DFT results

Within HSE06 hybrid DFT, a (001)-oriented NbSeI surface [F-43m, cubic] (10.7-Å-thick slab) is found to have a theoretical band gap of 1.09 eV.

Within HSE06 hybrid DFT, a (110)-oriented VMo surface [Fd-3m, cubic] (8.6-Å-thick slab) is found to have a theoretical band gap of 0.00 eV.

Within HSE06 hybrid DFT, the (11-20) surface of Y4SeS2 [R-3m] (7.7 Å film) is found to have a theoretical band gap of 0.00 eV.

Within DFT (PBEsol), a (001)-oriented TiGa surface [I41/amd, tetragonal] (19.2-Å-thick slab) is found to have a theoretical band gap of 0.00 eV.

CrCuAl [P4/nmm, tetragonal] was studied in HSE06 hybrid DFT, where its theoretical band gap equals 0.00 eV.

a (11-20)-oriented RuTlF6 surface [R-3m, rhombohedral] (7.7-Å-thick slab) was studied in HISS, where its theoretical band gap equals 3.98 eV.

SrCa3Se4 [Imma, orthorhombic] was studied in SOGGA, where its theoretical band gap equals 1.84 eV.

MnAlB [P2/m, monoclinic] was studied in HSE06 hybrid DFT, where its theoretical band gap equals 0.00 eV.